metallic silver, ε_biax = -0.75% in the (110) plane
functional: HSE06
density of electronic states g(E) within roughly 0.2 eV on either side of the Fermi level: 0.237 states/eV per atom
Fermi-surface average of vF: 16.10 10⁵ m/s
energy difference ΔE with respect to the unstrained lattice: 0.031 meV/atom
mean in-plane stress σ∥ (positive = tensile): -0.276 GPa

Si4CSn3 (space group R3m), at 1 GPa
functional: LDA
density of electronic states g(E) within roughly 0.2 eV on either side of the Fermi level: 0.168 states/eV per atom

In2Au2Sn (space group P3m1)
functional: r2SCAN
remark: doubtful
density of electronic states g(E) within roughly 0.2 eV on either side of the Fermi level: 0.431 states/eV per atom

corundum-type vanadium trioxide, external pressure of 9 GPa
functional: SCAN+rVV10
density of electronic states g(E) within roughly 0.2 eV on either side of the Fermi level: 0.477 states/eV per atom
near-EF spin polarization: 100 %
maximum local spin moment: 1.882 Bohr magnetons
experiment: V2O3 (R-3c) at ambient pressure: ordered moment 1.2 μB (for V)

In2Te (space group Cmcm)
functional: HSE06
density of electronic states g(E) within roughly 0.2 eV on either side of the Fermi level: 0.285 states/eV per atom

Ta3Mo4 (space group I4mm)
functional: LDA
density of electronic states g(E) within roughly 0.2 eV on either side of the Fermi level: 0.552 states/eV per atom

AgAuNiSn (space group P3m1)
functional: rev-vdW-DF2
density of electronic states g(E) within roughly 0.2 eV on either side of the Fermi level: 0.411 states/eV per atom
Fermi-surface average of vF: 5.890 10⁵ m/s

PdCu2Al3 (space group P4/mmm), ε_biax = +0.8% in the (001) plane
functional: revTPSS
density of electronic states g(E) within roughly 0.2 eV on either side of the Fermi level: 0.249 states/eV per atom

BaAgZn6 (space group P4/mmm)
functional: HSE06
density of electronic states g(E) within roughly 0.2 eV on either side of the Fermi level: 0.378 states/eV per atom

AlMo3 (space group Immm)
functional: MS1
density of electronic states g(E) within roughly 0.2 eV on either side of the Fermi level: 0.726 states/eV per atom
Fermi-surface average of vF: 3.923 10⁵ m/s

AuCu3-type YSn3 (space group Pm-3m)
functional: r2SCAN
remark: doubtful
density of electronic states g(E) within roughly 0.2 eV on either side of the Fermi level: 0.467 states/eV per atom
Fermi-surface average of vF: 7.611 10⁵ m/s

Mn5Ir (space group Amm2)
functional: PBEsol
density of electronic states g(E) within roughly 0.2 eV on either side of the Fermi level: 1.157 states/eV per atom

PdWS2Se2 (space group C2/m)
functional: rVV10
density of electronic states g(E) within roughly 0.2 eV on either side of the Fermi level: 0.595 states/eV per atom

CaAuZn2Ga (space group I4mm), at the lattice parameters of SrAuZn2Ga
functional: rSCAN
density of electronic states g(E) within roughly 0.2 eV on either side of the Fermi level: 0.447 states/eV per atom

MnIrO4 (space group P2/m), +2% biaxial (100) strain at constant perpendicular cell length
functional: r2SCAN+rVV10
remark: doubtful
density of electronic states g(E) within roughly 0.2 eV on either side of the Fermi level: 0.315 states/eV per atom
near-EF spin polarization: 84.10 %
maximum local spin moment: 2.916 Bohr magnetons
energy difference ΔE with respect to the unstrained lattice: 10.89 meV/atom
mean in-plane stress σ∥ (positive = tensile): 7.492 GPa

Sc2MnNi3 (space group Cmmm), +1.6% strain along the [001] axis, no transverse cell relaxation
functional: PBEsol
density of electronic states g(E) within roughly 0.2 eV on either side of the Fermi level: 0.721 states/eV per atom
near-EF spin polarization: -25.83 %
maximum local spin moment: 3.347 Bohr magnetons
energy difference ΔE with respect to the unstrained lattice: 1.712 meV/atom
longitudinal stress in uniaxial tension (+) or compression (−): 2.838 GPa